Computed values

| Crystal | System | Theory | In-P Wiberg bond order (bond to the leaving group) | IAO charge on the central In atom [e] | IAO charge on the leaving P [e] | Wiberg bond index of the newly formed In–F bond |
|---|---|---|---|---|---|---|
| INT2 for In–P cleavage by HF in the InP cluster model In(OH)2(H2O)-PH2 in aqueous solution | 4 further explicit waters, etchant at 1 mol/L, a path on which the metal first binds the new group; at this point: with the bond whole and a new group other than water on the metal | ωB97M-V/SMD//B3LYP-D4 | 0.42 | 1.48 | 0.19 | 0.37 |